the terbium rhenium silicide Tb2Re3Si5 (P4/mnc) was studied in DFT-r2SCAN, where its plasma frequency ω_p equals 1.96 eV, its r.m.s. Fermi speed equals 2.62 ×10⁵ m/s, its λ × ρ_0 equals 36.5 ×10⁻¹⁶ Ω m², its minimum plasma frequency equals 1.21 eV, its Drude plasma energy (maximum over directions) equals 2.93 eV and its ρ_0λ along the best axis equals 17.6 ×10⁻¹⁶ Ω m².

the zirconium iridium silicide ZrIr2Si2 (I4/mmm) was studied in DFT-r2SCAN, where its plasma frequency ω_p equals 5.17 eV, its r.m.s. Fermi speed equals 7.12 ×10⁵ m/s, its λ × ρ_0 equals 13.5 ×10⁻¹⁶ Ω m², its minimum plasma frequency equals 4.51 eV, its Drude plasma energy (maximum over directions) equals 6.28 eV and its ρ_0λ along the best axis equals 9.48 ×10⁻¹⁶ Ω m².

Within DFT-r2SCAN, Y2ZnGa intermetallic (P4/mmm) is found to have a plasma frequency ω_p of 4.19 eV, a r.m.s. Fermi speed of 4.80 ×10⁵ m/s, a λ × ρ_0 of 15.1 ×10⁻¹⁶ Ω m², a minimum plasma frequency of 4.16 eV, a Drude plasma energy (maximum over directions) of 4.23 eV and a ρ_0λ along the best axis of 15.1 ×10⁻¹⁶ Ω m².

Within DFT-r2SCAN, MgTaCo2 (Fm-3m) is found to have a plasma frequency ω_p of 3.86 eV, a r.m.s. Fermi speed of 5.35 ×10⁵ m/s and a λ × ρ_0 of 18.2 ×10⁻¹⁶ Ω m².